{"formula": "cerium-doped Hf0.5Zr0.5O2 in the polar Pca2_1 phase, Ce on 6.25% of cation sites", "case": "film constrained in plane to the (001) net of the polar phase, biaxially strained by +2%, own lowest-energy orientation, alloy modeled by one Hf15Zr15Ce2O64 SQS", "xc": "r²SCAN+rVV10", "effective coordination number of Ce": 6.6, "average bond distance of Ce to its bonded neighbors [angstrom]": 2.276, "effective coordination number of Hf": 6.6, "average bond distance of Hf to its bonded neighbors [angstrom]": 2.142, "effective coordination number of Zr": 6.6, "average bond distance of Zr to its bonded neighbors [angstrom]": 2.155}
{"formula": "cerium-doped ZrO2 in the polar Pca2_1 phase, Ce on 6.25% of cation sites", "case": "(001)-oriented film at -1% biaxial strain, single Zr30Ce2O64 special quasirandom structure", "xc": "r²SCAN+rVV10", "effective coordination number of Ce": 6.7, "average bond distance of Ce to its bonded neighbors [angstrom]": 2.258, "effective coordination number of Zr": 6.8, "average bond distance of Zr to its bonded neighbors [angstrom]": 2.141, "effective coordination number of O": 3.4, "average bond distance of O to its bonded neighbors [angstrom]": 2.145}